Task: estimate the DFT-HSE06 result for K3Tl2RhO6 [C2/m].
Answer: computed band gap 1.82 eV

Q: What does r2SCAN+rVV10 give for CH4BaN6O4 [P-1]?
A: The computed band gap is 3.39 eV.

Task: estimate the DFT-HSE06 result for CaPbLa2O6 [R3].
Answer: computed band gap 3.78 eV

Q: What does DFT-HSE06 give for Rb2Cr2TiSe6 [C2/m]?
A: The computed band gap is 1.24 eV.

Task: estimate the DFT-r2SCAN result for HfCu4Al8 [I4/mmm].
Answer: computed band gap 0.00 eV

Task: estimate the DFT-HSE06 result for RaCe2Te3 [P-3m1].
Answer: computed band gap 0.00 eV

Q: What does DFT-HSE06 give for CuAl2S4 [Fd-3m]?
A: The computed band gap is 0.00 eV.

Task: estimate the DFT-HSE06 result for Ag3MnBr2Cl6 [C2/m].
Answer: computed band gap 0.66 eV

Q: What does DFT-r2SCAN give for LiMgPtGe [F-43m]?
A: The computed band gap is 0.00 eV.

Task: estimate the DFT-r2SCAN result for Ta12Sn3Sb [Pmmm].
Answer: computed band gap 0.00 eV

Task: estimate the DFT-HSE06 result for InS [Pnnm].
Answer: computed band gap 2.20 eV
Experimentally, it has a band gap of 1.9 eV (orthorhombic).

Q: What does DFT-r2SCAN give for Ge7Si25 [P1]?
A: The computed band gap is 0.73 eV.

Task: estimate the DFT-HSE06 result for Li2BeBr4 [I-42m].
Answer: computed band gap 6.40 eV

Q: What does DFT-HSE06 give for BaPtCl6 [R-3m]?
A: The computed band gap is 2.72 eV.

Task: estimate the DFT-r2SCAN result for BaF3 [R-3m].
Answer: computed band gap 1.69 eV

Q: What does DFT-HSE06 give for CoO2 [Pnnm]?
A: The computed band gap is 0.62 eV.

Task: estimate the DFT-r2SCAN result for TaRh2 [Pnma].
Answer: computed band gap 0.00 eV

Task: estimate the DFT-HSE06 result for Tl2UBr4F2 [C2/m].
Answer: computed band gap 3.44 eV

Task: estimate the r2SCAN+rVV10 result for C12H24Br2CaN6O7 [C2].
Answer: computed band gap 4.82 eV

Q: What does DFT-HSE06 give for Sr2FeAuO6 [C2/m]?
A: The computed band gap is 2.03 eV.

Task: estimate the DFT-HSE06 result for CaAu5In [I-4m2].
Answer: computed band gap 0.00 eV

Task: estimate the DFT-HSE06 result for LiSrCrF6 [P312].
Answer: computed band gap 5.97 eV

Q: What does DFT-HSE06 give for C7H5FO2 [P21/c]?
A: The computed band gap is 4.37 eV.

Task: estimate the DFT-HSE06 result for CsCl-type TlBr [Pm-3m].
Answer: computed band gap 2.46 eV
In experiments on TlBr (Pm-3m), the band gap is 2.68 eV (cubic, 298 K).